Calculated properties

1. clean AlAs(110), neutral O atom on As's site, 1.36 nm² cell: r2SCAN+rVV10 (remark: includes a rearrangement of the surface) average distance from the oxygen atom in the uppermost atomic layer to the host atoms bonded to it 1.87 Å, mean O-host bond length in the third subsurface layer 1.91 Å
2. H-terminated 4H-SiC(11-20), neutral O atom on C's site, cell area 1.07 nm²: r2SCAN+rVV10 (remark: the dopant has lost some of that site's bonds) mean length of the O atom's bonds to the host (in the third atomic layer) 1.67 Å, mean length of the O atom's bonds to the host (in the fifth atomic layer) 1.67 Å